- Ir<sub>2</sub>Fe [No. 12], (001) slab, film 12.1 angstroms in thickness: HSE12s (remark: not the ground state) magnetic moment 1.4 μB/atom
- LiFeSi2O6 [C2/c], (110) surface, 12.6 Å film: HLE16 (remark: not the ground state) magnetic moment 0.5 μB/atom
- AlCrTaC, slab model of the (10-10) surface, ca. 8 Å thick, in the ordered crystal's own setting, outermost Al sites occupied by Zr: HISS magnetic moment 0.5 μB/atom
- AgCoRu<sub>2</sub> [No. 156], (11-20) slab, film 6.7 angstroms in thickness: r2SCAN magnetic moment 0.7 μB/atom
- CaCuP2, (100) film, about 10 Å thick (on the ordered crystal's own axes), with Y for the outermost Ca: PBEsol magnetic moment 0.0 μB/atom
- Ti2VSe6 [C2/m]: optB88-vdW magnetic moment 0.1 μB/atom
- CsMnBr<sub>3</sub> (cesium manganese bromide) [No. 194], (10-10) slab, film 6.5 angstroms in thickness: HISS (remark: not the ground state) magnetic moment 1.0 μB/atom
- TaCrC<sub>2</sub> [No. 123], (110) slab, film 6.5 angstroms in thickness: HSE06 (remark: doubtful) magnetic moment 0.6 μB/atom
- SnNi<sub>3</sub>Pt<sub>4</sub> [No. 139], (100) slab, film 3.9 angstroms in thickness: PBEsol magnetic moment 0.4 μB/atom
- Rh<sub>3</sub>Mn<sub>2</sub>Ge [No. 164], (11-20) slab, film 6.4 angstroms in thickness: r2SCAN magnetic moment 1.6 μB/atom
- CuEuOSe [No. 129], (100) slab, film 7.8 angstroms in thickness: r2SCAN magnetic moment 1.6 μB/atom
- Ir<sub>2</sub>Ti<sub>2</sub>Gd [No. 69]: PBEsol magnetic moment 1.5 μB/atom
- Co<sub>2</sub>TiSc [No. 123]: PBEsol+SOC magnetic moment 0.3 μB/atom
- Nb8Co [I4/mmm], (100) surface, 14.4 Å film: PBEsol magnetic moment 0.1 μB/atom
- CuO<sub>2</sub>Br [No. 166], (11-20) slab, film 7.9 angstroms in thickness: PBEsol magnetic moment 0.0 μB/atom
- CaIrO4 [P21/c], (010) surface, 5.1 Å film: PBEsol magnetic moment 0.2 μB/atom
- NiCr<sub>5</sub>S<sub>8</sub> [No. 2], (010) slab, film 10.3 angstroms in thickness: PBEsol (remark: not the ground state; doubtful) magnetic moment 0.3 μB/atom
- NiCoFe [No. 123], (110) slab, film 6.9 angstroms in thickness: optPBE-vdW magnetic moment 1.7 μB/atom
- Ni<sub>5</sub>Pd<sub>2</sub>Pt<sub>2</sub> [No. 12], (100) slab, film 15.6 angstroms in thickness: HISS (remark: doubtful: the cells may be in different spin or electronic states, so their differences needn't come from the stated change) magnetic moment 0.7 μB/atom
- Al<sub>5</sub>Pd<sub>4</sub>Co [No. 123], (110) slab, film 4.2 angstroms in thickness: PBEsol magnetic moment 0.0 μB/atom
- VCo, slab model of the (110) surface, approximately 10 Å thick, with Fe on the outermost Co sites: r2SCAN (remark: doubtful) magnetic moment 0.5 μB/atom
- AgPd<sub>6</sub>Mn<sub>2</sub> [No. 12], (100) slab, film 16.4 angstroms in thickness: r2SCAN (remark: not the ground state) magnetic moment 1.1 μB/atom
- NiCo<sub>2</sub>PdGe<sub>2</sub> [No. 156], (11-20) slab, film 8.0 angstroms in thickness: HSE06 magnetic moment 0.6 μB/atom
- Ni<sub>3</sub>Mn [No. 139]: PBEsol (remark: not the ground state; doubtful) magnetic moment 1.0 μB/atom [experiment: Ni3Mn (Cu3Au type (L1_2), Pm-3m): saturation moment per atom 1.02 μB]
- VTa<sub>2</sub>C<sub>2</sub>, slab model of the (11-20) surface, ca. 9 Å thick, in the ordered crystal's own setting, outermost Ta sites occupied by Nb: HSE06 magnetic moment 0.1 μB/atom
- Mn<sub>2</sub>Sc<sub>2</sub>CSi<sub>2</sub> [No. 139], (100) slab, film 9.4 angstroms in thickness: r2SCAN+rVV10 magnetic moment 0.7 μB/atom
- Co3Pt3Ni2 [Immm], (100) surface, 7.3 Å film: HSE06 magnetic moment 1.1 μB/atom
- rhombohedral K$_3$TiCl$_6$ [R-3, No. 148]: HSE06 magnetic moment 0.1 μB/atom
- InAuCo [No. 156], (11-20) slab, film 8.9 angstroms in thickness: r2SCAN magnetic moment 0.6 μB/atom
- TlNiO<sub>3</sub> (thallium nickelate) [No. 62]: PBEsol magnetic moment 0.0 μB/atom
- RhCo8 [I4/mmm], (100) surface, 14.9 Å film: PBEsol magnetic moment 1.6 μB/atom
- RuCo<sub>5</sub>Ge<sub>2</sub>Si [No. 38]: r2SCAN magnetic moment 0.8 μB/atom